Formula & Case & Theory & Remark & Slope of the formation energy with tensile biaxial strain in the (001) plane (charge 0) [meV/%] & Slope of the formation energy with tensile strain under uniaxial stress along [100] (charge 0, minimum over orientations) [meV/%] & Slope of the formation energy with tensile strain under uniaxial stress along [100] (charge 0, maximum over orientations) [meV/%] \\
\hline
corundum (aluminum(III) oxide) & C–vacancy complex (CAl–VAl), ground-state structure at each charge state q & HSEsol & the spin is unsure; the supercell may bias an open shell's anisotropy; not checked against measurements & 47 & 8 & 29 \\